Q: What does PBEsol+D3(BJ) give for AgAuCdGeTe₄ (space group I4̄, #82) (remark: doubtful: it includes the strain energy of another functional's geometry)?
A: The enthalpy of mixing ΔH_mix from the I4̄ end members Ag₂CdGeTe₄ and Au₂CdGeTe₄ is -11.29 meV atom⁻¹.